Simulation summary

| compound | symmetry | case | functional | remark | result |
|---|---|---|---|---|---|
| theta-aluminium oxide | - | Mg on the Al site (6-fold site), 1 in 12 | DFT (LDA) | doubtful | total spin moment per cell 0.497 Bohr magnetons; largest single-site spin moment (m_max) 0.109 Bohr magnetons |
| Sr2H2BrI | P4mm, no. 99 | Te on the I site, 1 in 8 | DFT (r2SCAN) | - | total spin moment per cell 1 Bohr magnetons |
| AcCd2BiO6 | R3 | N substituting for O (site 1 of 2), 1 in 18 | MS0 | - | total spin moment per cell 1 Bohr magnetons; largest single-site spin moment (m_max) 0.558 Bohr magnetons |
| Ba3NiO4 | R-3c | La substituting for Ba, 1 in 12 | r²SCAN+rVV10 | - | total spin moment per cell 7 Bohr magnetons; largest single-site spin moment (m_max) 1.390 Bohr magnetons |
| CuGaCr4S8 | F-43m | neutral Cr interstitial, 28-atom cell | DFT (LDA) | not the ground state | total spin moment per cell 28.04 Bohr magnetons; largest single-site spin moment (m_max) 3.716 Bohr magnetons |
| PtSnHfS6 | - | Bi on the Pt site in a sheet, 1 in 4 | DFT (LDA) | doubtful: the moment doesn't fit the electron count, so bands are partly filled on this k-mesh | total spin moment per cell 0.500 Bohr magnetons; largest single-site spin moment (m_max) 0.044 Bohr magnetons |
| ScGeNbO6 | P42nm, no. 102 | neutral antisite Ge on the Nb sublattice, 36-atom cell | DFT (LDA) | doubtful | total spin moment per cell 0.110 Bohr magnetons; largest single-site spin moment (m_max) 0.019 Bohr magnetons |
| lanthanum stannate pyrochlore | - | Nd on the La site, 1 in 8 | DFT (PBEsol) | - | total spin moment per cell 3 Bohr magnetons; largest single-site spin moment (m_max) 2.858 Bohr magnetons |
| Pb8SSe6Te | Cmmm, no. 65 | Sb on the Se site (site 2 of 2), 1 in 12 | MS-PBEl | doubtful | total spin moment per cell 0.334 Bohr magnetons; largest single-site spin moment (m_max) 0.056 Bohr magnetons |
| ScIn2CrO6 | R3 | Sn substituting for Cr, 1 in 4 | DFT (r2SCAN) | doubtful: the moment doesn't fit the electron count, so bands are partly filled on this k-mesh | total spin moment per cell 9.043 Bohr magnetons; largest single-site spin moment (m_max) 2.595 Bohr magnetons |
| cubic potassium tantalum oxide | - | Rh on the Ta site, 1 in 8 | SOGGA11 | - | total spin moment per cell 2 Bohr magnetons; largest single-site spin moment (m_max) 0.911 Bohr magnetons |
| GaIn3Se2S2 | P3m1, no. 156 | neutral In vacancy (site 2 of 6), 48-atom cell | DFT (LDA) | doubtful: the moment doesn't fit the electron count, so bands are partly filled on this k-mesh | total spin moment per cell 0.775 Bohr magnetons; largest single-site spin moment (m_max) 0.229 Bohr magnetons |